Computed values

formula & functional & reactant Zr-C distance to the leaving group [Å] & overall Wiberg-Mayer bond order between the leaving ligand and the rest of the complex & relaxed stretching force constant of the bond being broken [N/m] & net Bader charge on the leaving group in the reactant [e] & electronic bond dissociation energy without fragment relaxation [kJ mol⁻¹] \\
\hline
gas-phase reaction Zr(NMe2)4(CO) → Zr(NMe2)4 + CO & PBE0-D3(BJ) & 2.590 & 0.25 & 26 & -0.08 & 37 \\
gas-phase reaction Zr(vinyl)(NMe2)3 → Zr(NMe2)3 + vinyl & PBE0-D3(BJ) & 2.258 & 0.75 & 172 & -0.63 & 384 \\
the gas-phase reaction Zr(CF3)(OMe)3 → Zr(OMe)3 + CF3 & PBE0-D3(BJ) & 2.334 & 0.67 & 155 & -0.67 & 348 \\
the gas-phase reaction Zr(nPr)Cl3 → ZrCl3 + nPr & PBE0-D3(BJ) & 2.159 & 0.90 & 218 & -0.40 & 329 \\
gas-phase reaction Zr(iPr)4 → Zr(iPr)3 + iPr & PBE0-D3(BJ) & 2.233 & 0.81 & 171 & -0.54 & 322 \\